tetragonal Na2TlPO4 (I-42m) was studied in TPSS (remark: doubtful: it includes the strain energy of another functional's geometry), where its energy of formation equals -1.9 eV/atom.
Within WC, rhombohedral Ca-Rh-Zn compound CaRhZn2 (R3m) is found to have an energy of formation of -0.3 eV/atom.